Calculated properties

## the reaction CH3C(O)O* → CH2C(O)O* + H* on Ru(10-11)
harmonic transition-state theory on optB88-vdW//rev-vdW-DF2 results
remark: the same calculation in rev-vdW-DF2 missed its lab check on barriers
log10 of the forward rate constant in s⁻¹ (200 °C): 4.2
log10 of the forward rate constant in s⁻¹ (300 °C): 5.5
log10 of the forward rate constant in s⁻¹ (400 °C): 6.4
log10 of the backward rate constant in s⁻¹ (300 °C, per site at unit coverages): 5.8

## the reaction MoH(Cp)* → Mo(Cp)* + H* on Mo(321)
harmonic transition-state theory on RPBE//rev-vdW-DF2 results
log10 of the forward rate constant in s⁻¹ (200 °C): 12.2
log10 of the forward rate constant in s⁻¹ (300 °C): 12.4
log10 of the forward rate constant in s⁻¹ (400 °C): 12.6
log10 of the backward rate constant in s⁻¹ (300 °C, per site at unit coverages): 11.2